First-principles data

HfCl2Br2 (P2/c, No. 13), sulfur atom occupying a bromine lattice site, substitution level 1/12; MACE-MPA-0+D3(BJ) (machine-learned potential); substitution energy: 1.9 eV
Zr6RhAl2 (P-62m, No. 189), neutral zirconium antisite on the aluminum site, 27 atoms/cell; hybrid DFT (HSE06); density of states within about 0.4 eV of the Fermi level: 0.761 states/eV per atom
Cr3Ru (P4/mmm, No. 123), (110) facet, 6.0 Å thick film; DFT (r2SCAN) (remark: doubtful); work function: 4.7 eV
Ga2AlB2As5 (Cm, No. 8), (010) facet, 5.6 Å thick film; HISS; electron affinity: 4.8 eV
ZnRhF6 (R-3, No. 148), antimony atom occupying a rhodium lattice site, substitution level 1/4; r2SCAN+rVV10; net spin moment of the cell: 2 μB; largest spin moment on one atom: 0.423 μB
Ti2NbSi6 (C222, No. 21), (001) facet, 6.6 Å thick film; DFT (r2SCAN); density of states within about 0.2 eV of the Fermi level: 0.894 states/eV per atom
LaPt (Fm-3m, No. 225); DFT (r2SCAN); density of states within about 0.2 eV of the Fermi level: 0.513 states/eV per atom; mean Fermi velocity: 7.150 10⁵ m/s
TiCoAl (P-62m); DFT (PBEsol); energy of formation: -0.5 eV per atom